Calculated properties

- Y4PtAl3 [Pmm2]: TM density of electronic states g(E) within roughly 0.2 eV on either side of the Fermi level 0.810 states/eV per atom
- La3BiSe2 [P-3m1], at 1 GPa: DFT (PBEsol) density of electronic states g(E) within roughly 0.2 eV on either side of the Fermi level 0.474 states/eV per atom
- Pt2Cu2Mn [R-3m], constrained to the Pt2Cu2Al lattice: r2SCAN+rVV10 density of electronic states g(E) within roughly 0.2 eV on either side of the Fermi level 0.558 states/eV per atom, electron spin polarization in an energy window around EF -25.84 %, largest local spin magnetic moment μ_spin 3.795 μB
- CaNiSi2 [P63/mmc], uniaxial strain ∥ [0001]: +1%: hybrid DFT (HSE06) density of electronic states g(E) within roughly 0.2 eV on either side of the Fermi level 0.247 states/eV per atom, energy difference ΔE with respect to the unstrained lattice 0.362 meV/atom, σ_uniaxial (tensile > 0) 0.953 GPa
- RuNiAl2 [P4/mmm], +2% biaxial strain in the (100) plane: DFT (PBEsol) density of electronic states g(E) within roughly 0.2 eV on either side of the Fermi level 0.260 states/eV per atom, average vF 5.734 10⁵ m/s, energy difference ΔE with respect to the unstrained lattice 11.62 meV/atom, average of the two in-plane principal stresses (tension taken as positive) 7.276 GPa
- Hg3SnSeTe3 [R3m]: optB88-vdW density of electronic states g(E) within roughly 0.2 eV on either side of the Fermi level 0.424 states/eV per atom
- ordered W3Te0.5S1.5 [Amm2]: hybrid DFT (HSE06) density of electronic states g(E) within roughly 0.2 eV on either side of the Fermi level 0.547 states/eV per atom
- CrPdP [P-62m], collinear up-up-down state: DFT (LDA) density of electronic states g(E) within roughly 0.2 eV on either side of the Fermi level 0.896 states/eV per atom, electron spin polarization in an energy window around EF -10.33 %, largest local spin magnetic moment μ_spin 2.501 μB, magnetic energy difference ΔE vs. the FM-start calculation 90.25 meV per Cr atom
- Ta2GaSe2 [R-3m], +1.5% biaxial (0001) strain at constant perpendicular cell length: OFR2 density of electronic states g(E) within roughly 0.2 eV on either side of the Fermi level 0.464 states/eV per atom
- Ga4NP2As [P3m1], on the lattice of Al4NP2As: DFT (PBEsol) density of electronic states g(E) within roughly 0.2 eV on either side of the Fermi level 0.063 states/eV per atom
- V4Cr [R-3m]: hybrid DFT (HSE06) density of electronic states g(E) within roughly 0.2 eV on either side of the Fermi level 0.914 states/eV per atom
- GeSeTe, sheet, +1% biaxial strain in its plane: MS2 density of electronic states g(E) within roughly 0.2 eV on either side of the Fermi level 0.456 states/eV per atom, energy difference ΔE with respect to the unstrained lattice 1.467 meV/atom, mean in-plane stress (σxx + σyy)/2 (negative in compression) 0.825 N/m
- Os2CoGe [F-43m]: DFT (r2SCAN) density of electronic states g(E) within roughly 0.2 eV on either side of the Fermi level 0.753 states/eV per atom, average vF 3.738 10⁵ m/s, electron spin polarization in an energy window around EF 17.87 %, largest local spin magnetic moment μ_spin 1.839 μB
- Ti4TaC5 [I4/m]: BEEF-vdW density of electronic states g(E) within roughly 0.2 eV on either side of the Fermi level 0.228 states/eV per atom
- TaCu [Pm-3m]: DFT (r2SCAN) density of electronic states g(E) within roughly 0.2 eV on either side of the Fermi level 0.361 states/eV per atom, average vF 3.594 10⁵ m/s
- VTaSiC3 [P3m1]: HSE12s density of electronic states g(E) within roughly 0.2 eV on either side of the Fermi level 0.329 states/eV per atom